| Crystal | Case | Theory | Remark | Result |
|---|---|---|---|---|
| initially clean Si(100)-p(2×2) buckled-dimer surface with Cl at a coverage of 10.2 × 10¹⁴ cm⁻² | one impact of a neutral 25 eV Xe atom, normal incidence, impact parameter 1.55 Å to Cl (0.7 Å below the top) and 1.81 Å to another Cl (1.9 Å below the top), slab at 0 K, depths below the host's highest atom, negative above it | r2SCAN molecular dynamics | one trajectory, not a mean | slab kinetic energy at 1.3 fs 0.00 eV; slab kinetic energy at 11.6 fs 0.00 eV; slab kinetic energy at 22.3 fs 0.01 eV; slab kinetic energy at 33.3 fs 0.19 eV; slab kinetic energy at 44.9 fs 1.86 eV; slab kinetic energy at 57.9 fs 5.34 eV |
| hydroxylated monoclinic HfO2(-111), with 2.3 terminal OH and 2.3 bridging OH per nm², after adding 3.1 HF per nm² | one impact of a neutral 25 eV Ar atom, incidence ⊥ surface, Hf 0.31 Å off the incident axis at depth 2.1 Å, O 1.68 Å off it at depth 1.6 Å, slab T = 0 K, depth from the top host atom (+ below, − above) | r2SCAN molecular dynamics | one trajectory, not a mean | slab kinetic energy at 125.1 fs 4.90 eV; slab kinetic energy at 287.1 fs 5.18 eV |
| rearranged amorphous Si3N4 with F and NH | one impact of a neutral 50 eV Ar atom, incident at 75° from the normal, on a line that passes 0.80 Å from H 0.7 Å above the top and 1.53 Å from N at the top, slab at 0 K, depths below the host's highest atom, negative above it | r2SCAN molecular dynamics | one trajectory, not a mean; a learned potential made the glass | slab kinetic energy at 0.8 fs 0.00 eV; slab kinetic energy at 5 fs 0.00 eV; slab kinetic energy at 9.2 fs 0.02 eV; slab kinetic energy at 13.5 fs 0.70 eV; slab kinetic energy at 18.2 fs 2.96 eV; slab kinetic energy at 22.9 fs 2.49 eV |